First-principles data

orthorhombic tridymite (SiO2) in C2221 was studied in HSE06@PBE, where its theoretical band gap equals 7.34 eV. In the lab, SiO2 (amorphous, fused silica) shows a band gap of 8.9 eV. HfZr2TiN2 in No. 38 was studied in PET-OMAD-S (machine-learned potential) (remark: without LO-TO splitting), where its highest zone-center phonon frequency equals 592 cm-1. A (001) surface slab of cobalt metal (Co) (thickness ≈ 12 Å, Cu substituted for the outermost Co) was studied in GGA-PBE, where its net magnetic moment equals 1.18 μB/atom. Within PET-OMat-S+D3(BJ) (machine-learned potential), the (100) surface of orthorhombic zinc(II) chloride (thickness t = 9.6 Å) is found to have a surface energy of 0.38 J/m2. A neutral Mg vacancy (site 2 of 3) in MgZnO2 in No. 8 (36-atom supercell, elemental reference states) was studied in GGA-PBEsol (remark: doubtful: it includes the strain energy of another functional's geometry), where its formation energy equals 8.38 eV. A neutral H interstitial in CoPtSi2 in Pmn21 (32-atom cell, from the pure elements) was studied in PET-OMat-S (machine-learned potential), where its formation energy equals 0.58 eV. Within MACE-MPA-0 (machine-learned potential), the (001) surface of zinc tin trioxide (ZnSnO3) in No. 12 (thickness t = 5.8 Å) is found to have a surface energy of 0.66 J/m2. Within r²SCAN, Nb4AsP3 in No. 8 is found to have a density of states within about 0.4 eV of the Fermi level of 0.243 states/eV per atom. Within optB88-vdW, HfTaTe4 in No. 10 is found to have a density of states within about 0.4 eV of the Fermi level of 0.511 states/eV per atom. Within PBE+D3(BJ), the (010) surface of Al5PAs3Sb in No. 44 (thickness t = 4.1 Å) is found to have an electron affinity of 3.59 eV. CsCl-type AlRu was studied in GGA-PBEsol, where its density of states within about 0.4 eV of the Fermi level equals 0.730 states/eV per atom. In4Ga4P2Sb3As3 in No. 5 was studied in PBEsol+D3(BJ) (remark: doubtful: it includes the strain energy of another functional's geometry), where its energy of mixing from In2Ga2PAs3 and In2Ga2PSb3 in the Pmm2 structure equals 8.662 meV/atom.